We ran DFT-r2SCAN on a (101̄) slab of monoclinic CaBiO₃ (P2₁/c, no. 14) (O-terminated, with O and O beneath, from the bulk band edges) and found that its VBM depth below vacuum is 5.0 eV.